First-principles data

Within DFT (PBEsol), CuIn2GeO6 [P-6m2] (+2.4% biaxial strain in the (0001) plane) is found to have a DOS within ~0.2 eV of EF of 0.158 states/eV per atom, a spin polarization near EF of 31.06 %, a largest atomic spin magnetic moment of 0.625 Bohr magnetons, an energy difference ΔE with respect to the unstrained lattice of 7.754 meV per atom and a mean in-plane stress σ∥ (positive = tensile) of 4.529 GPa.
Within DFT (PBEsol), Mg2PCl [P-6m2] is found to have an enthalpy of formation of -0.95 eV per atom.